Computed values

crystal  space group  case  theory  remark  average electron effective mass [m0]
PbGeTeO6  P312  -  HISS+SOC  -  0.42
GdSI  Pmmn  sheet, 1 layer  HSE06+D3(BJ)  -  0.53
Cs3Ag2Cl3I2  I4/mmm  -  r²SCAN  -  0.42
Ba2Pb2HfZr3O12  P-4m2  -  SCAN  -  0.38
Cd4SSe2Te  Amm2  -  r²SCAN  -  0.10
In3Al2Ga2P2As5  Cm  -  r²SCAN  -  0.08
YZnPS  R-3m  two-dimensional (2D) nanosheet, 2 layers  r2SCAN+D3(BJ)-ATM  -  0.30
Cs2GeCl5I  I4mm  -  HSE06  -  0.59
CsRbAu2S4  P4/m  -  LDA  -  0.53
BaSr2TeS2  Cc  -  PBEsol  doubtful  0.40
CsAgTeCl6  P312  -  r²SCAN  doubtful  1.79
CsRb3Sr4Sb4  I4mm  -  HSE06  -  0.23
Na2LaSbS4  P2/m  -  r²SCAN  doubtful  0.40
Sc5GaN6  C2/m  -  r²SCAN  doubtful  0.32
Sn2Ge2RuP4  P1  -  PBEsol  -  0.18
RhNbO4  P2/c  -  BEEF-vdW  -  0.76